First-principles data

When a Ga atom (bonded to 3 Cl, and to Ru of the surface) of intact adsorbed GaCl3 on H-covered Ru(0001) (θ = 1 ML, fcc sites) (adsorption density 0.99 nm⁻²) is calculated with r²SCAN+rVV10, the shortest bond length Ga-Cl is 2.17 Å, the longest bond length Ga-Cl is 2.18 Å, the bond length Ga-Ru (to the surface) is 2.74 Å and the height above the adsorbate-free surface's top heavy atom is 2.8 Å.